Simulation summary

FeMo17N36 [Cm, No. 8] / r2SCAN meta-GGA / energy of formation: -0.33 eV per atom
CdMo3O12Th [P63/m, No. 176] / HSE06 hybrid DFT / energy of formation: -2.27 eV per atom
SrPd5 [P6/mmm] / r2SCAN meta-GGA / energy of formation: -0.38 eV per atom
N5TiY4 [I4/mmm, No. 139] / r2SCAN meta-GGA / energy of formation: -1.84 eV per atom
Mo31O48V [R3, No. 146] / r²SCAN+U / energy of formation: -1.94 eV per atom
GaNaSe2 [Pna21, No. 33] / r2SCAN meta-GGA / energy of formation: -1.01 eV per atom
F4SnZn [Pnna, No. 52] / r²SCAN+rVV10 / energy of formation: -2.51 eV per atom
Cu3Ga2Sr [Cmcm, No. 63] / r2SCAN meta-GGA / energy of formation: -0.26 eV per atom
Cu4LaZn8 [I4/mmm, No. 139] / r2SCAN meta-GGA / energy of formation: -0.20 eV per atom
As6BiGa17O42 [P1, No. 1] / r²SCANh / energy of formation: -1.81 eV per atom
α-GaPO4 [P3121] / HSE06 hybrid DFT / energy of formation: -2.25 eV per atom [measured: formation enthalpy -1413 kJ/mol (trigonal)]
B2Fe4MnP [I4/mcm, No. 140] / r2SCAN meta-GGA / energy of formation: -0.32 eV per atom